Simulation summary

## BiSbAlS$_4$Br (Cm), ε$_{biax}$ = -0.8% in the (001) plane
MACE-MPA-0+D3(BJ) (machine-learned potential) results
volume: 23.2 Å³ per atom

## TiAuAl (F$\bar{4}$3m)
MS2 results
volume: 18.5 Å³ per atom

## MnBeZn$_2$O$_4$ (I$\bar{4}$2m), ε_[110] = -0.8%, uniaxial
DFT (r2SCAN) results
volume: 10.6 Å³ per atom

## RuCuZn$_2$ (Fm$\bar{3}$m)
DFT (r2SCAN) results
volume: 12.9 Å³ per atom

## InGa$_3$P$_2$Sb$_2$ (Pm), ε_[100] = -4.5%, uniaxial
DFT-PBEsol results
volume: 24.6 Å³ per atom

## Ti4AgSiN2 (P-6m2)
PET-OMat-S (machine-learned potential) results
volume: 13.1 Å³ per atom

## Ta3W6NbMo2 (Immm)
r2SCAN+D3(BJ)-ATM+SOC results
volume: 16.3 Å³ per atom

## BaSrGa$_2$Si$_2$ (Pmm2)
hybrid DFT (HSE06) results
volume: 25.4 Å³ per atom

## V$_6$PtSi (Pm$\bar{3}$)
DFT (r2SCAN) results
volume: 13.3 Å³ per atom

## RbCd2BO3BrCl (R3)
r2SCAN+D3(BJ) results
volume: 25.9 Å³ per atom

## MgNb$_2$B$_6$ (P6/mmm)
PET-OMat-S (machine-learned potential) results
volume: 9.3 Å³ per atom

## ordered AuCd$_{0.5}$Zn$_{0.5}$ (P4/mmm)
SOGGA results
volume: 16.6 Å³ per atom